Calculated properties

Q: What does r2SCAN+rVV10 give for Ag2AlF5 (Immm)?
A: The enthalpy of formation is -2.56 eV/atom.

Task: estimate the r2SCAN result for Ti7V2Sn2C7N (P3m1).
Answer: enthalpy of formation -0.86 eV/atom

Task: estimate the r2SCAN result for Zr7In3N2 (Cmmm).
Answer: enthalpy of formation -0.88 eV/atom

Q: What does r2SCAN give for Sc4Sb2O (I4/mmm)?
A: The enthalpy of formation is -1.57 eV/atom.

Task: estimate the r2SCAN result for NiZr7Te14 (P3).
Answer: enthalpy of formation -1.01 eV/atom

Task: estimate the r2SCAN result for Ba2Mo2O3(O2)F8 (P1).
Answer: enthalpy of formation -2.90 eV/atom

Q: What does r2SCAN give for strontium dioxide (I4/mmm)?
A: The enthalpy of formation is -2.09 eV/atom.
Measurements on it find a formation enthalpy of -640 kJ/mol (298 K).

Task: estimate the HSE06 result for Ca6La14Sn7GeO42 (R3).
Answer: enthalpy of formation -2.82 eV/atom

Task: estimate the r2SCAN+rVV10 result for NaLiC2O4 (P-1).
Answer: enthalpy of formation -1.70 eV/atom

Q: What does r2SCAN+rVV10 give for K2SrB3CN2 (C2)?
A: The enthalpy of formation is -0.69 eV/atom.

Task: estimate the r2SCAN result for Ba4Bi2RhIrO10 (P-1).
Answer: enthalpy of formation -1.92 eV/atom

Q: What does HSE06 give for K3AgMg4(AsO4)2(PO4)2·4H2O (P1)?
A: The enthalpy of formation is -1.85 eV/atom.